With HSE06, we obtain for a copper interstitial defect (Cu_i) in A-La2O3 (remark: a further charge may be stable; a lower state may be missing; this method missed its lab check) a highest stable charge of 3 e and a lowest stable charge of -1 e.
With harmonic transition-state theory on rev-vdW-DF2, we obtain for the elementary step CpH* → (Cp)* + H* on the Si termination of NiSi2(111) (remark: this method missed its lab check on barriers) a log10 of the forward rate constant in s⁻¹ (200 °C) of 2.5, a log10 of the forward rate constant in s⁻¹ (300 °C) of 4.5, a log10 of the forward rate constant in s⁻¹ (400 °C) of 6.0, a log10 of the backward rate constant in s⁻¹ (300 °C, per site at unit coverages) of 5.2 and a log10 of the reaction probability per collision from the gas (300 °C) of -1.5.
With B2GP-PLYP-D3(BJ)//ωB97X-D3(BJ), we obtain for the gas-phase dissociative ionization e⁻ + Et2S → CH3CH2SCH2 + CH3⁺ + 2 e⁻ (parent molecule: diethyl sulfide) (remark: not checked against measurements) a thermochemical threshold energy at 0 K of 13.13 eV.
Calculations on an extra Ge atom in amorphous TaN (relaxed from the largest voids, mean over sites) with r2SCAN (remark: a learned potential made the glass) yield a Bader charge of Ge (at the easiest hop's saddle) of -0.37 e, a Bader volume of Ge (at the easiest hop's saddle) of 17.2 Å³, a magnetic moment of Ge (at the easiest hop's saddle) of 0.0 μB and a distance from Ge to its nearest atom (at the easiest hop's saddle) of 2.19 Å.
Calculations on O_i in a-InGaZnO4 (quench rate 3 K/ps) (at a site where it rests at charge 0 as a peroxide ion, with O bonded to Ga at 1.98 Å, In at 2.39 Å, In at 2.48 Å, and O bonded to Zn at 2.09 Å, Zn at 2.12 Å, Ga at 2.13 Å) with HISS (remark: a learned potential made the glass; not checked against measurements, and a related check on crystals missed; a single hole may be bound too weakly; one site in one model; includes a lasting rearrangement of the glass) yield a transition level below conduction band (-1/-2) of 1.73 eV and a transition level above valence band (-1/-2) of 1.87 eV.
Calculations on dissociative electron ionisation of an isolated AcOH molecule giving neutral CH2C(O)OH, H⁺ and 2 outgoing electrons (parent molecule: acetic acid) with ωB97M-V//ωB97X-D3(BJ) yield a thermochemical threshold energy at 0 K of 17.64 eV.
Calculations on the mean line of the regular O atoms 3 to 5.5 Å from the metal in the monoclinic HfO2(001) in a stack of monoclinic HfO2(001) sandwiched between TiN(111) electrodes with r²SCAN ΔSCF (remark: one small model of the interface; the oxide's binding energies are probably too high) yield a core-level O 1s binding energy (from the Fermi level, calibrated to one measured line) of 531.49 eV.
Calculations on Ti on Ga's site in alpha-Ga2O3 (space group R-3c) (charge +1, no free-carrier scattering, averaged over directions) with r²SCAN + T-matrix and Boltzmann transport (remark: this method missed its lab check on dopants that give free carriers; the defect's scattering is probably a little low) yield a lattice thermal conductivity at 300 K (1e17 defects/cm³) of 16.3 W/(m K), a lattice thermal conductivity at 300 K (1e18 defects/cm³) of 16.3 W/(m K), a lattice thermal conductivity at 300 K (1e19 defects/cm³) of 16.3 W/(m K), a lattice thermal conductivity at 300 K (1e20 defects/cm³) of 15.8 W/(m K) and a lattice thermal conductivity at 300 K (1e21 defects/cm³) of 12.9 W/(m K).
Calculations on initially bare NiSi(010), in the setting Pnma, whose b is the shortest axis, after adsorbing 10.6 I per nm² (1.13 nm² cell) with r²SCAN+rVV10 (remark: a rebuilt layer, which a real surface needn't reach; the starting surface has a lower form) yield a mean Bader charge (added I bonded to 1 Si) of -0.49 e and a mean I-Si bond length (added I bonded to 1 Si) of 2.486 Å.
Calculations on the reaction O-H* + AlMe2(OiPr) → O-AlMe(OiPr)* + CH4 (first ligand exchange) on α-cristobalite SiO2(101) with 4.9 single silanols per nm² (1.63 nm² cell) with transition-state theory on ωB97M-V//r²SCAN+rVV10 with a CCSD(T) cluster correction (remark: r2SCAN+rVV10 missed its lab check on barriers) yield a log10 of the rate constant of crossing the barrier in s⁻¹ (from the adsorbed state, 100 °C) of 5.3, a log10 of the rate constant of crossing the barrier in s⁻¹ (from the adsorbed state, 200 °C) of 7.0, a log10 of the rate constant of crossing the barrier in s⁻¹ (from the adsorbed state, 300 °C) of 8.2 and a log10 of the rate constant of crossing the barrier in s⁻¹ (from the adsorbed state, 400 °C) of 9.0.
With ωB97M-V/SMD//B3LYP-D4, we obtain for Si–N bond rupture upon H3PO4 attack on the silicon nitride model compound Si(NH2)2(OH)-NH2 in aqueous media (plus 3 explicit H2O, etchant conc. 1 M, proceeding associatively on a path other than the lowest found) (remark: this method missed its lab check; ωB97M-V's Si-N barriers are far below those from measured etch rates) a Gibbs energy barrier at 25 °C (largest rise from the reactants or any minimum reached first) of 42.3 kJ/mol.
Calculations on the aqueous cleavage of the Si-Si bond of SiH(OSiH3)2-SiH3 (a cluster model of silicon's native oxide) by F⁻ (plus 3 explicit H2O, etchant conc. 1 M, proceeding associatively on a path other than the lowest found) with r²SCAN-D4/SMD//B3LYP-D4 (remark: this method missed its lab check; rough, as a constrained structure stands in for a saddle) yield a Gibbs energy barrier at 25 °C (largest rise from the reactants or any minimum reached first) of 55.6 kJ/mol.
Calculations on a full inhibitor layer of acetic acid (bound by AcOH → C2H3O2* + ½ H2) on bare TiN(100) surface (A = 1.78 nm², θ = 5.6 molecules nm⁻²) with r²SCAN+rVV10 yield a mean length of the O-Ti bonds to the surface of 2.05 Å, a mean Bader charge of a molecule's largest adsorbed fragment of -0.69 e and a change in the cell's dipole moment from the uninhibited surface (positive if its positive end points outward) of -0.08 e Å.
With PBEsol, we obtain for orthorhombic antipolar ZrO2 (space group No. 61, Pbca) containing germanium on 3.12% of its cation sites (stress-free, Zr31GeO64 SQS supercell, one configuration) (remark: not checked against measurements) a shortest edge of the pseudocubic cell of 5.018 Å, a middle edge of the pseudocubic cell of 5.064 Å and a longest edge of the pseudocubic cell of 5.234 Å.
Calculations on a single Mo adatom on free-standing pristine monolayer 1H-WSe2 under 6% biaxial tensile strain (adsorbed state, relaxed) with r²SCAN+rVV10 (remark: the spin state depends on the k-mesh) yield a Hirshfeld moment of Mo of 3.84 μB and a net spin moment of 4 μB.
With LC-ωPBE-D3(BJ)/SMD//B3LYP-D4 with no outer waters, we obtain for the aqueous equilibrium [Ge(OH)5]⁻ + C3H4O4 ⇌ [Ge(C3H2O4)(OH)3(H2O)]⁻ + H2O (ligand, in any protonation state: malonate) (remark: not checked against measurements, and ωB97M-V/SMD's mean absolute error on binding constants is 8.1 log units) a log10 of the equilibrium constant at 25 °C of 5.5.
Calculations on the isolated neutral Ti–Sb diatomic system (lowest potential curve found, separated-atom asymptote set to zero) with scalar-relativistic LDA (remark: not checked against measurements) yield an interaction energy (0.6 Å apart) of 1040.8 eV, an interaction energy (0.7 Å apart) of 602.9 eV, an interaction energy (0.8 Å apart) of 373.4 eV, an interaction energy (0.9 Å apart) of 243.7 eV, an interaction energy (1 Å apart) of 162.9 eV and an interaction energy (1.1 Å apart) of 108.5 eV.
Calculations on an In atom (neighbours O at 2.10, 2.15, 2.25, 2.28 and 2.29 Å; H at 2.09 Å; nearest metal Zn at 3.14 Å; 2.09 Å from the defect) at an O vacancy holding two H (charge 0; as two H on metals; the missing O was bonded to 3 In and 1 Ga; nearest metals In at 2.2 Å, In at 2.2 Å, In at 2.2 Å, Ga at 2.3 Å and In at 3.1 Å) in amorphous oxide with a metal composition of In:Ga:Zn = 4:1:1 with r²SCAN ΔSCF (remark: not checked against measurements; a learned potential made the glass) yield a core-level In 3d binding-energy shift (relative to its element's mean in the defect-free film) of 0.20 eV.
With ωB97M-V//ωB97X-D3(BJ), we obtain for dissociative electron attachment to gas-phase TeOCl yielding TeO⁻ + Cl (remark: not checked against measurements) a thermochemical threshold energy at 0 K of 0.81 eV.
Calculations on an O atom (bonded to 1 Ga and 2 Zn; 2.80 Å from the defect) at an O vacancy (charge +2; the missing O was bonded to 2 In, 1 Ga and 1 Zn; nearest metals Ga at 2.1 Å, Zn at 2.4 Å, In at 2.4 Å, In at 2.6 Å and Ga at 3.2 Å) in amorphous oxide with a metal composition of In:Ga:Zn = 2:1:2 with r2SCAN (remark: such values missed their lab check; a learned potential made the glass) yield a quadrupole coupling C_Q of ¹⁷O of 5.13 MHz and a field-gradient asymmetry η of 0.73.
With RPBE//rev-vdW-DF2, we obtain for CH2NH* → CH2* + NH* on Mo(110) an activation barrier from the adsorbed reactant of 0.77 eV and an energy of the transition state relative to the gas-phase reactant of -1.00 eV.
Calculations on migration of the oxygen interstitial in TiAl (space group P4/mmm) (rate-limiting transition state for 3D diffusion, O with 2 Al and 2 Ti neighbors) with r2SCAN (remark: run without spin, though r2SCAN would give the crystal moments) yield a Bader charge of O of -1.61 e and a Bader volume of O of 11.4 Å³.
Calculations on the first-order saddle point on the gas-phase ligand-exchange pathway from SiH2I2 + BH3 to SiH3I + BH2I (via the spin-singlet route) with ωB97X-D3(BJ) yield a B-I distance (forming bond) of 2.30 Å and a B-I Mayer bond order (forming bond) of 0.77.
Calculations on regular hafnium-oxygen bond near the interface of amorphous HfO2 on amorphous SiO2 (2.1 Å into the amorphous HfO2 from interface 1, total charge 0, reaction: among the atoms of Hf-O + H2O, a step that breaks Hf-O, Hf-O, Hf-O and O-H and forms Hf-O, Hf-O, Hf-O, Hf-O, Hf-O and O-H) with r²SCAN+rVV10 (remark: one path at one site in one model; not checked against measurements) yield an energy of the initial state relative to the neutral site alone and H2O in the gas of -0.73 eV and an energy of the final state relative to the neutral site alone and H2O in the gas of 0.70 eV.
Calculations on C6H6 on the Si-terminated (110) surface of Mo5Si3 with rev-vdW-DF2 yield a shortest bond from adsorbate C to surface Si of 1.94 Å, a shortest bond from adsorbate C to surface Mo of 2.38 Å and a longest C-C bond length within the adsorbate of 1.54 Å.
Calculations on Si0.5Ge0.5(100)-(2×1), with one H on each dimer atom, after adsorbing 3.3 HF per nm² (1.23 nm² cell) with RPBE//r²SCAN+rVV10 (remark: a rebuilt layer, which a real surface needn't reach; one random arrangement of the alloy; r2SCAN+rVV10 missed its lab check on level shifts) yield a shift of the vacuum level from the unmodified surface (against the potential deep in the slab) of 0.37 eV.
Calculations on a pair made of the boron vacancy and a hydrogen interstitial defect (V_B–H_i) in BN (space group F-43m) (charge 0, C3v symmetry, local vibrational mode: the only one, mainly a stretch of N-H) with r2SCAN yield an anharmonic fundamental wavenumber (along this mode alone) of 3091 cm-1, an anharmonic first-overtone wavenumber of 5956 cm-1, an anharmonic fundamental wavenumber (with D in place of H) of 2300 cm-1, an anharmonic H/D wavenumber ratio of 1.344 and an anharmonic change of the wavenumber (from the harmonic one) of -6.2 %.
With PBE0-D3(BJ)//ωB97X-D3(BJ), we obtain for the dissociation of an isolated MoO2(OH) molecule into MoO(OH) and O⁻ upon capture of a free electron (remark: not checked against measurements) a thermochemical threshold energy at 0 K of 4.73 eV.
With r²SCAN+rVV10, we obtain for one Ne atom in Si28B6P4O75 glass (a borophosphosilicate with Si, B and P in the atomic proportions 14:3:2) (bottleneck ring of one model cell (7 Si, 1 B, 3 P, 11 O), center-to-nearest-atom distance 2.42 Å in the undisturbed glass, minimum contact distance 2.53 Å (Ne···O)) (remark: not checked against measurements; the glass is a bond-switching model) a barrier to permeation (highest point of the easiest path through the glass, relative to the free gas) of 0.12 eV, a barrier to diffusion (highest point of the easiest path through the glass, relative to the lowest site) of 0.29 eV and a zero-point correction to the barrier to permeation of 0.02 eV.
Calculations on gaseous TaI3 with ωB97M(2)//PBE0-D3(BJ) yield an energy of the broken-symmetry singlet relative to the triplet of 13.9 kJ/mol.
Calculations on SiH2CH3 on Si-terminated tetragonal WSi2(112) with rev-vdW-DF2 (remark: this method missed its lab check; some starts fell apart, so it may be short-lived) yield a formation energy (against CH4(g), SiH4(g) and H2(g)) of -0.67 eV.
With r²SCAN + Boltzmann transport with a constant relaxation time, we obtain for MoP2 (space group Cmc21) (r²SCAN geometry, a < c < b setting) (remark: this method missed its lab check on Hall coefficients for a constant mean free path; a component's sign depends on the scattering that is assumed; so anisotropic that a polycrystal's value can lie far from the mean) an ordinary weak-field Hall coefficient at 295 K (negative if electron-like) (field along a) of -29.7 ×10⁻¹⁰ m³/C, an ordinary weak-field Hall coefficient at 295 K (negative if electron-like) (field along b) of -8.03 ×10⁻¹⁰ m³/C, an ordinary weak-field Hall coefficient at 295 K (negative if electron-like) (field along c) of -29.6 ×10⁻¹⁰ m³/C and an ordinary weak-field Hall coefficient at 295 K (negative if electron-like) (averaged over directions) of -22.4 ×10⁻¹⁰ m³/C.